bare InP(110) surface, surface In atom (bonded to 3 P, and to N of the adsorbate; 0.5 Å below the adsorbate-free surface's top heavy atom) beside intact adsorbed NH3, θ = 0.68 nm⁻² by PBEsol ΔSCF on r2SCAN+rVV10 geometries (remark: its lab check passed, but had no case like this) -> XPS chemical shift of In 3d5/2 from the substrate component 0.04 eV
InAlP2 (P-4m2, no. 115), manganese substituting for aluminum by HSE06 (remark: this method missed its lab check on levels) -> E_ZPL (electron capture, initial charge 0) 1.95 eV, reorganisation energy λ for electron capture by a centre of charge 0 0.21 eV, mean phonon energy of the q → q − 1 electron-capture transition with q = 0 33 meV, lower-bound estimate of the Huang–Rhys parameter S for electron trapping in charge state 0 6.5, classical energy barrier to non-radiative electron capture by the defect in charge state 0 3.50 eV, PL peak position for radiative electron capture by the 0 charge state 1.73 eV
free-standing (010) slab of antipolar orthorhombic (Pbca) Hf0.5Zr0.5O2 with 6 cation layers, hkl relative to a 10.0 Å × 5.2 Å × 5.1 Å cell, alternating Hf and Zr cation planes, each surface covered with 2 HF per 51 Å² cell by r2SCAN+rVV10 (remark: not checked against measurements; the bare film is only metastable) -> average adsorption energy E_ads per HF molecule, referenced to the clean slab (negative if favourable) -2.854 eV
gaseous TaO(OH)(OtBu)2⁻, doublet, in loosely held pieces, anion of: bis(tert-butoxo)(hydroxo)oxotantalum by ωB97X-D3(BJ) (remark: the ion is at best metastable) -> zero-point vibrational energy (ZPVE) 7.142 eV
additional C atom in a-MoN, single cell, most stable site, Mo neighbors at 2.06, 2.12, 2.16, 2.18, 2.22, 2.31 Å by r²SCAN (remark: a most stable site has a host atom moved to another place, and a lower one may have been missed; a learned potential made the glass) -> Bader atomic charge q(C) -1.41 e, approximate partial atomic volume of carbon 1.8 Å³, max. displacement u_max of the host atoms (reached by N) 2.25 angstrom
amorphous 1:3:2 indium-gallium-zinc oxide, O atom (bonded to 1 Ga and 3 Zn; to 1 Ga and 2 Zn without the defect; 2.89 Å from the defect) at an O vacancy (charge 0; the missing O was bonded to 1 In, 2 Ga and 1 Zn; nearest metals In at 1.6 Å, Ga at 2.0 Å, Zn at 2.1 Å, Ga at 2.2 Å and Zn at 3.6 Å) by HSE06 on r2SCAN geometries (remark: such values missed their lab check; a learned potential made the glass; the sign means little, as η is near 1) -> C_Q (e²qQ/h) of ¹⁷O 4.00 MHz
cleavage of the Si-N bond in Si(NH2)2(OH)-NH2 (a Si3N4 model cluster) by aqueous F⁻, associative pathway, 3 additional explicit waters, etchant concentration 1 mol/L by ωB97M-V/C-PCM//B3LYP-D4 (remark: this method missed its lab check) -> Gibbs free energy of the third intermediate (adduct) relative to the separated reactants at 25 °C 36.3 kJ mol⁻¹
reaction Ru(Me-amd)2* → Ru(CH3NC(CH3)NCH2)(Me-amd)* + H* on Ru(10-15), Me-amd: N,N'-dimethylacetamidinate by optB88-vdW//rev-vdW-DF2 (remark: this method puts whole depositions too far uphill) -> reaction energy with each species adsorbed separately -0.14 eV
a-InGaO (In:Ga = 2:1), In atom (bonded to 5 O and 1 H; to 5 O without the defect; 1.55 Å from the defect) at an O vacancy holding one H (charge +1; as H on metal; the missing O was bonded to 1 In and 2 Ga; nearest metals In at 1.6 Å, Ga at 1.9 Å, Ga at 3.2 Å, In at 3.2 Å and Ga at 3.3 Å) by r²SCAN (remark: such values missed their lab check, which had only other elements; a learned potential made the glass; includes a lasting rearrangement of the glass) -> ¹¹⁵In quadrupolar coupling constant C_Q 280 MHz, ηQ 0.87
Y interstitial in a-Zr2Al2O7, εF = Eg/2, referenced to the VBM by r2SCAN+rVV10 on r2SCAN geometries (remark: not checked against measurements; a learned potential made the glass) -> energetically favored charge state 3 e
an O vacancy near the interface of ZrO2/SiO2 on Si(001), 0.8 Å into the amorphous SiO2 from interface 3, the second interface of SiO2 with ZrO2, at a site bonded to 1 Si + 2 Zr, Fermi level at the VBM of Si, against O2 molecules by HSE06 (remark: one site in one model; not converged with the cell's size; not checked against measurements) -> ΔHf (q = +2) 5.21 eV
clean Mo(100) surface after addition of 7.6 N/nm², recoil ejection of Mo from the surface, out-of-plane outward kick to Mo, surface bonds 9 Mo-Mo and 4 Mo-N, 0.35 Å below the highest atom, 0.79 nm² cell, T 0 K by r²SCAN -> mean length of its Mo–Mo bonds with the surface prior to the kick 3.04 angstrom, mean d_Mo-N to the surface prior to the kick 2.27 angstrom, initial Bader charge of the Mo recoil atom 1.02 e, average QTAIM charge of the Mo atoms directly bonded to it before the impulse 0.44 e, average QTAIM charge of the N atoms directly bonded to it before the impulse -1.29 e
Fe/Nb(110) (single adatom) by RPBE (remark: the same calculation in r2SCAN+rVV10 missed its lab check on metal adatoms; functionals disagree on its spin) -> adsorption energy relative to the free atom (negative = bound) -3.506 eV
bare AlN(10-10) surface, ordered monolayer of the alcohol C10H5F17O (R-OH → RO* + H*, R = 1H,1H,2H,2H-perfluorodecyl, H* on a surface anion) by r2SCAN+rVV10 on rev-vdW-DF2 geometries (remark: this kind of calculation missed its lab check) -> SAM packing density with the lowest energy per adsorbate (2.16 vs 2.59 vs 3.24) 2.16 molecules/nm²
Mo(NH2)I4* → Mo(NH2)I3* + I* on the Mo/N-terminated β-Mo2N(001) surface by rev-vdW-DF2 (remark: this method missed its lab check; close to its periodic image, so may depend on the cell's size; no saddle, as the path falls straight to the products) -> activation energy along the proposed path, from the adsorbed reactant 0.11 eV
the second transition state in the aqueous cleavage of the Ge-Si bond of GeH2(OH)-SiH3 (a cluster model of SiGe) by water (helped by H3PO4), 3 further explicit waters, etchant at 1 mol/L, direct path with no adduct; at this point: 3 H transfers by ωB97M-V/SMD//B3LYP-D4 -> IAO partial charge of the central Ge 1.19 e, IAO charge on the leaving Si -0.09 e
rhombohedral BaTiO3 (R3m), Mo on Ti's site by DD-RSH-CAM -> Mo–O nearest-neighbour bond length for charge -1 2.11 angstrom, magnitude of the Mo displacement from its lattice site for defect charge -1 0.15 angstrom, Mo–O nearest-neighbour bond length for charge -2 2.09 angstrom, magnitude of the Mo displacement from its lattice site for defect charge -2 0.15 angstrom
a-InZnO (In:Zn = 1:5), O atom (neighbours Zn at 1.88 Å (which has 4 O), Zn at 2.00 Å (4 O), In at 2.03 Å (5 O); 2.5 Å from the defect) at interstitial H (charge -1; as H on metal; nearest metals Zn at 1.7 Å, Zn at 1.7 Å, Zn at 2.1 Å, Zn at 2.6 Å and In at 3.1 Å) by HSE06 on r2SCAN geometries (remark: such values missed their lab check; a learned potential made the glass; usually not the lowest form at this charge) -> C_Q (e²qQ/h) of ¹⁷O 4.56 MHz, ηQ 0.84
ligand-exchange pathway from VCl4 + SiH(CH3)3 to VHCl3 + SiCl(CH3)3 in the gas phase by transition-state theory with Eckart tunneling on r2SCAN-D4//ωB97X-D3(BJ) (remark: not checked against measurements) -> log10 rate constant (cm3 molecule-1 s-1, 100 °C, high-P limit) -25.4, log10 rate constant (cm3 molecule-1 s-1, 200 °C, high-P limit) -23.1, log10 rate constant (cm3 molecule-1 s-1, 300 °C, high-P limit) -21.5, log10 rate constant (cm3 molecule-1 s-1, 400 °C, high-P limit) -20.4
hydroxylated m-HfO2(001) at a bridging OH coverage of 7.6 nm⁻², surface Hf atom (bonded to 6 O, and to O of the adsorbate; 1.0 Å below the adsorbate-free surface's top heavy atom) beside the adsorbed product of the step O-Hf(NMe2)3* + H2O → O-Hf(NMe2)2(OH)* + HNMe2 (earlier: Hf(NMe2)4 binds at O-H and loses NMe2 as HNMe2), θ = 0.95 nm⁻² by HSE06 ΔSCF on r2SCAN+rVV10 geometries (remark: its lab check passed, but had no case like this; the product may have lower forms; less sure for a transition metal in a compound) -> XPS chemical shift of Hf 4f7/2 from the substrate component -0.06 eV
Sb interstitial in a-Si3N4, charge state q = -1, electron chemical potential at midgap, average over the cells' most stable sites by DD-PBE0 on r2SCAN geometries (remark: not checked against measurements; a learned potential made the glass; the guest binds to a flaw of the glass in some cells) -> solution energy relative to a free Sb atom 0.88 eV
Mo3Si (Pm-3n, no. 223), Cr3Si-type, uniaxial tension along [110], other stress components relaxed by RPBE (remark: past the first instability in r2SCAN) -> true stress at 20% tensile strain 28.0 GPa, true stress at 22.5% tensile strain 28.6 GPa, true stress at 25% tensile strain 28.8 GPa, true stress at 27.5% tensile strain 28.8 GPa, true stress at 30% tensile strain 28.6 GPa, true stress at 32.5% tensile strain 25.9 GPa
wurtzite GaN (P63mc, no. 186), arsenic substituting for nitrogen adjacent to manganese substituting for gallium, charge +2, spin 1, about C3v symmetry, nucleus: As with 1 Mn at 2.23 Å and 3 Ga at 2.32 Å, part of the defect, 2.23 Å from the atom with the most spin by HSE06 (remark: the isotropic part lacks core polarization; in a test radical the isotropic part was over 25% off the all-electron value) -> ⁷⁵As principal hyperfine coupling constant of smallest magnitude 9.91 MHz, ⁷⁵As principal hyperfine coupling constant of intermediate magnitude 9.91 MHz, arsenic-75 hyperfine tensor eigenvalue with the largest absolute value -75.0 MHz
bare tetragonal SrTiO3(001), SrO-ended, ordered monolayer of the thiol C10H5F17S (R-SH → RS* + H*, R = 1H,1H,2H,2H-perfluorodecyl, H* on a surface anion), 2.2 molecules/nm², 2 per cell by BEEF-vdW on rev-vdW-DF2 geometries (remark: not checked against measurements) -> per-molecule reaction energy ΔEr (from the uncoated surface and gaseous reactant, ΔEr < 0 favorable) -2.19 eV
interstitial H near the interface of SiO2 on the polar faces of Al0.25Ga0.75N, N-face (000-1) Al0.25Ga0.75N/SiO2 interface 2, 2.6 Å on the Al0.25Ga0.75N side, bonded to 1 N in charge state +1, to 3 Al in charge state -1 by TASK (remark: one site in one model; its depth differs with its charge; the same calculation in HSE06 missed its lab check) -> thermodynamic charge transition level ε(+1/-1) referenced to the Al0.25Ga0.75N valence band maximum 2.68 eV
amorphous 2:1:2 indium-gallium-zinc oxide, O atom (bonded to 1 In, 1 Ga and 1 Zn; 3.07 Å from the defect) at interstitial H (charge -1; as a hydroxyl; nearest metals Zn at 2.4 Å, In at 2.5 Å, Zn at 2.6 Å, Zn at 3.0 Å and In at 3.0 Å) by HSE06 on r2SCAN geometries (remark: such values missed their lab check; a learned potential made the glass; it may ionize in a larger cell; metals trap two of the electrons, and in HSE06 such forms are almost never as stable as charge +1; includes a lasting rearrangement of the glass) -> C_Q (e²qQ/h) of ¹⁷O -3.81 MHz
adsorbate-free (100) surface of Si0.5Ge0.5 with p(2×2)-ordered tilted dimers, surface Si atom (bonded to H, 2 Si and Ge; 0.7 Å below the adsorbate-free surface's top heavy atom) beside intact adsorbed SiHMe3, θ = 0.82 nm⁻² by r2SCAN on r2SCAN+rVV10 geometries (remark: one random arrangement of the alloy) -> ground-state QTAIM charge of Si 0.11 e, Q_Bader of Si (final state, incl. core-hole charge) -0.69 e
aqueous conversion of [Ce(C5HF6O2)(H2O)6]²⁺ (square antiprismatic, doublet, ligand bound by 2 carbonyl O) to [Ce(C5HF6O2)(H2O)7]²⁺ (capped square antiprismatic, doublet, ligand bound by 2 carbonyl O), balanced by liquid water; ligand, in any protonation state: hexafluoroacetylacetonate by ωB97M-V/SMD//B3LYP-D4 with no outer waters (remark: not checked against measurements) -> standard ΔG at 25 °C -0.3 kJ mol⁻¹
reaction H2* + Cl* → HCl* + H* on Al-terminated D023-ZrAl3(110) by rev-vdW-DF2 (remark: this method missed its lab check; DFT didn't follow the whole path) -> activation energy Ea (reference: reactants adsorbed separately) 1.49 eV
a-SiO2 surface at a coverage of 4.1 OH/nm², band of the O-H stretch of hydrogen-bonded OH bonded to Si (one mode per cell) at the reacting site before the step O-H* + O-Hf(OMe)3* → (O)2Hf(OMe)2* + MeOH (earlier: Hf(OMe)4 monomer binds at O-H and loses OMe as MeOH), 1.5 nm² supercell by PBEsol (remark: one small patch, and a learned potential made the glass) -> mean bond distance of the stretching bonds 1.016 angstrom
the aqueous cleavage of the Si-Ge bond of SiH2(GeH3)-GeH3 (a cluster model of SiGe) by OH⁻, 2 further explicit waters, etchant at 1 mol/L, associative path by PBE0-D3(BJ)/SMD//B3LYP-D4 (remark: this method missed its lab check) -> Gibbs free energy of the reactant complex relative to the separated reactants at 25 °C 28.9 kJ mol⁻¹, first transition-state free energy referenced to the reactants at infinite separation (silicon–oxygen bond formation, 25 °C) 45.6 kJ mol⁻¹, ΔG of the first intermediate (adduct) vs. separated reactants at 25 °C 15.3 kJ mol⁻¹, G(TS2) − G(separated reactants) for the Si–Ge bond-breaking step at 25 °C 38.4 kJ mol⁻¹, relative free energy of the bond-cleaved second intermediate bearing a new group on its center (25 °C, sum of isolated reactants set to zero) 7.7 kJ mol⁻¹, ΔG‡ for H transfer via TS3 measured from the separated reactants at 25 °C 13.4 kJ mol⁻¹
RuAl (Pm-3m, no. 221), Cl adatom on the (110) surface, ideal unreconstructed (5 4 -1) vicinal, 10.9 Å terraces, steps running along [1-11], Cl decorating the step at a linear density of 1/10.3 Å⁻¹ and bonded to 1 Al and 1 Ru, all at the step edge by PBEsol (remark: converged only to about 0.04 eV) -> work-function shift Δφ with respect to the clean surface 0.15 eV